r2SCAN run on Zr2AgS4 (zirconium silver sulfide) in #141, neutral zirconium monovacancy, simulation box of 28 atoms finished: average outward displacement of the defect's nearest neighbors = 0.085 Å, largest atomic shift in the host crystal = 0.188 Å
r2SCAN run on potassium tantalate (KTaO3) in #65, neutral tantalum monovacancy, simulation box of 40 atoms finished: average outward displacement of the defect's nearest neighbors = -0.204 Å, largest atomic shift in the host crystal = 1.631 Å
r2SCAN run on MgRuCoGe (magnesium ruthenium cobalt germanide) in #216, neutral germanium-on-magnesium antisite, simulation box of 32 atoms finished: average outward displacement of the defect's nearest neighbors = -0.090 Å, largest atomic shift in the host crystal = 0.103 Å
r2SCAN run on ReMoS2Te2 in #44, neutral tellurium-on-sulfur antisite (next to 2 Mo and 1 Re), simulation box of 24 atoms finished: average outward displacement of the defect's nearest neighbors = 0.043 Å, largest atomic shift in the host crystal = 0.053 Å
r2SCAN run on IrCuIn4 intermetallic in #69, neutral indium monovacancy, simulation box of 24 atoms finished: average outward displacement of the defect's nearest neighbors = -0.096 Å, largest atomic shift in the host crystal = 0.645 Å
r2SCAN run on Pd3Sb2S2 in #199, neutral sulfur monovacancy, simulation box of 28 atoms finished: average outward displacement of the defect's nearest neighbors = -0.039 Å
r2SCAN run on Cr3Cu2SbSe8 in #166, neutral selenium monovacancy (next to 2 Cr, 1 Cu and 1 Sb), simulation box of 28 atoms finished: average outward displacement of the defect's nearest neighbors = 0.151 Å, largest atomic shift in the host crystal = 0.481 Å
r2SCAN run on RbNaO (rubidium sodium oxide) in #129, neutral rubidium monovacancy, simulation box of 24 atoms finished: average outward displacement of the defect's nearest neighbors = -0.061 Å, largest atomic shift in the host crystal = 0.222 Å
PBEsol run on FeCo6P4 (iron cobalt phosphide) in #187, neutral phosphorus monovacancy (9-fold site), simulation box of 33 atoms (remark: not the ground state) finished: average outward displacement of the defect's nearest neighbors = -0.070 Å, largest atomic shift in the host crystal = 0.231 Å
r2SCAN run on Cd6HgSe7 (cadmium mercury selenide) in #160, neutral mercury-on-cadmium antisite (site 3 of 6), simulation box of 42 atoms finished: average outward displacement of the defect's nearest neighbors = 0.021 Å, largest atomic shift in the host crystal = 0.022 Å
r2SCAN run on HfIr3B4 (hafnium iridium boride) in #147, neutral iridium monovacancy, simulation box of 48 atoms finished: average outward displacement of the defect's nearest neighbors = -0.191 Å, largest atomic shift in the host crystal = 0.930 Å
r2SCAN+D3(BJ) run on In2GaSe3 in C2/m, neutral Ga-on-In antisite (next to 1 In and 3 Se), 36-atom cell finished: average outward displacement of the defect's nearest neighbors = -0.145 Å, largest atomic shift in the host crystal = 0.203 Å
r2SCAN run on Ca2MnSbO6 in C2/m, neutral Sb vacancy, 40-atom cell (remark: not the ground state) finished: average outward displacement of the defect's nearest neighbors = 0.224 Å, largest atomic shift in the host crystal = 0.589 Å
r2SCAN run on Bi2Pd in Fm-3m, neutral Pd vacancy, 24-atom cell finished: average outward displacement of the defect's nearest neighbors = -0.022 Å, largest atomic shift in the host crystal = 0.029 Å
r2SCAN run on TiCoAl4 intermetallic in #38, neutral aluminum-on-cobalt antisite, simulation box of 36 atoms finished: average outward displacement of the defect's nearest neighbors = 0.052 Å, largest atomic shift in the host crystal = 0.152 Å
PBEsol run on La2CoCuC (lanthanum cobalt copper carbide) in #123, neutral cobalt-on-carbon antisite, simulation box of 30 atoms finished: average outward displacement of the defect's nearest neighbors = 0.235 Å, largest atomic shift in the host crystal = 0.824 Å
r2SCAN run on rubidium calcium chloride (RbCaCl3) in #161, neutral rubidium-on-calcium antisite, simulation box of 40 atoms finished: average outward displacement of the defect's nearest neighbors = 0.313 Å, largest atomic shift in the host crystal = 0.607 Å
HSE06 run on alpha-CaB2H8 in #70, neutral hydrogen monovacancy (site 1 of 2), simulation box of 44 atoms finished: average outward displacement of the defect's nearest neighbors = 0.010 Å, largest atomic shift in the host crystal = 1.544 Å
r2SCAN run on Ca2YCu9 intermetallic in #12, neutral copper monovacancy (site 2 of 3), simulation box of 36 atoms finished: average outward displacement of the defect's nearest neighbors = -0.036 Å, largest atomic shift in the host crystal = 0.135 Å
r2SCAN run on Al5In2As6Sb in #8, neutral arsenic monovacancy (site 1 of 6), simulation box of 42 atoms finished: average outward displacement of the defect's nearest neighbors = -0.231 Å, largest atomic shift in the host crystal = 0.576 Å
r2SCAN run on CdIn2SeTe3 in P1, neutral Te-on-Cd antisite, 35-atom cell finished: average outward displacement of the defect's nearest neighbors = 0.233 Å, largest atomic shift in the host crystal = 0.427 Å
r2SCAN run on TaRhCu4 intermetallic in #216, neutral rhodium monovacancy, simulation box of 24 atoms finished: average outward displacement of the defect's nearest neighbors = 0.002 Å, largest atomic shift in the host crystal = 0.077 Å
r2SCAN+D3(BJ) run on ordered W0.75Mo0.25S0.75Se1.25 in #156, neutral selenium monovacancy (site 5 of 5), simulation box of 36 atoms finished: average outward displacement of the defect's nearest neighbors = -0.087 Å, largest atomic shift in the host crystal = 0.098 Å
r2SCAN run on Cs4CaF5 (cesium calcium fluoride) in #87, neutral cesium monovacancy, simulation box of 30 atoms finished: average outward displacement of the defect's nearest neighbors = 0.198 Å, largest atomic shift in the host crystal = 0.259 Å
r2SCAN+rVV10 run on ordered Sn0.4Ge0.6Se0.2Te0.8 in #8, neutral tellurium monovacancy (site 1 of 4), simulation box of 30 atoms finished: average outward displacement of the defect's nearest neighbors = -0.214 Å, largest atomic shift in the host crystal = 0.263 Å
r2SCAN run on Li2LaYTe4 (lithium lanthanum yttrium telluride) in #10, neutral lithium-on-yttrium antisite, simulation box of 32 atoms finished: average outward displacement of the defect's nearest neighbors = 0.044 Å, largest atomic shift in the host crystal = 0.087 Å
r2SCAN run on TiTaIr2 intermetallic in #123, neutral iridium-on-titanium antisite, simulation box of 32 atoms finished: average outward displacement of the defect's nearest neighbors = -0.015 Å, largest atomic shift in the host crystal = 0.235 Å
r2SCAN run on PdCu2 intermetallic in #139, neutral copper-on-palladium antisite, simulation box of 27 atoms finished: average outward displacement of the defect's nearest neighbors = -0.020 Å, largest atomic shift in the host crystal = 0.066 Å
r2SCAN+D3(BJ) run on Hf2Zr2NbS10 in P-3m1, neutral Zr vacancy, 45-atom cell finished: average outward displacement of the defect's nearest neighbors = -0.268 Å, largest atomic shift in the host crystal = 1.033 Å
r2SCAN run on Ti6C5F in #12, neutral carbon monovacancy (site 3 of 3), simulation box of 36 atoms finished: average outward displacement of the defect's nearest neighbors = 0.101 Å, largest atomic shift in the host crystal = 0.128 Å
r2SCAN run on YSc2AlN4 (yttrium scandium aluminum nitride) in #166, neutral aluminum-on-yttrium antisite, simulation box of 32 atoms finished: average outward displacement of the defect's nearest neighbors = -0.114 Å, largest atomic shift in the host crystal = 0.114 Å
r2SCAN run on YCu4Ga in Cmmm, neutral Cu vacancy (6-fold site), 36-atom cell finished: average outward displacement of the defect's nearest neighbors = -0.018 Å, largest atomic shift in the host crystal = 0.157 Å